Calculations on B8 AlAs with r2SCAN (remark: doubtful) yield a density of states within about 0.4 eV of the Fermi level of 0.175 states/eV per atom.
With LDA, we obtain for P incorporated on the S sublattice (PS) (site 1 of 3) in trigonal WTaS₃Se (P3m1) (x_P = 16.7%) a density of states within about 0.4 eV of the Fermi level of 0.246 states/eV per atom.
With LDA, we obtain for Pb incorporated on the Sb sublattice (PbSb) in trigonal Bi₂SbSe₃ (P3̄m1) (site fraction 1/4) a density of states within about 0.4 eV of the Fermi level of 0.527 states/eV per atom.
With r2SCAN, we obtain for neutral antisite W on the Zr sublattice (WZr) (site 1 of 2) in rhombohedral zirconium tungsten carbide Zr₄WC₅ (R3̄m) (simulation box of 30 atoms) a density of states within about 0.4 eV of the Fermi level of 0.234 states/eV per atom.
With r²SCAN+D3(BJ)-ATM, we obtain for neutral antisite Mo on the Nb sublattice (MoNb) in trigonal Nb-W-Mo compound NbWMo (P3m1) (simulation box of 27 atoms) a density of states within about 0.4 eV of the Fermi level of 0.453 states/eV per atom.
With r2SCAN, we obtain for a neutral La vacancy defect (VLa) in tetragonal La-Cu-Ga compound LaCuGa₃ (I4mm) (simulation box of 25 atoms) a density of states within about 0.4 eV of the Fermi level of 0.359 states/eV per atom.
Calculations on Co substituting for Mn (3-fold site) in Mn2RuPtP2 (Pmn21) (25% Co) with PBEsol yield a density of states within about 0.4 eV of the Fermi level of 0.513 states/eV per atom, a spin polarisation near the Fermi level of -23.33 %, a net spin moment of the cell of 10.04 μB and a largest spin moment on one atom of 2.949 μB.
With PBE, we obtain for trigonal ZnAu₂SiO₄ (P3̄m1) (remark: doubtful) a density of states within about 0.4 eV of the Fermi level of 0.551 states/eV per atom.